Crystal & Symmetry & Functional & Volume per atom [A^3/atom] \\
\hline
InAl₃AsSb₃ & Pmm2, #25 & GGA-PBEsol & 28.8 \\
Zr2Se3 & R-3 & PET-MAD-S 1.6 (machine-learned potential) & 23.9 \\